Calculated properties

With transition-state theory on r2SCAN+rVV10, we obtain for RuO4 adsorbed on a full inhibitor layer of butanoic acid (bound by nPrCOOH + OH* → C4H7O2* + H2O; 0.7 per nm²) on methylated amorphous SiO2 with 2.8 Si-CH3/nm² and 1.4 OH/nm² (model of SiOCH) (1.45 nm² cell, gas at 10 Pa) (remark: not checked against measurements; one patch of a glass that a learned potential made; the slab may have a lower form; with estimated vibrations) a log10 of the equilibrium fractional coverage by the intact molecule, ignoring reactions (250 °C) of -7.8.
Calculations on 1,3-dimethylimidazol-2-ylidene adsorbed on bare Cu(111) surface (0.88 nm² cell, gas at 10 Pa) with transition-state theory on rev-vdW-DF2//r2SCAN+rVV10 (remark: this method missed its lab check on desorption) yield a log10 of the equilibrium fractional coverage by the intact molecule, ignoring reactions (250 °C) of -0.1.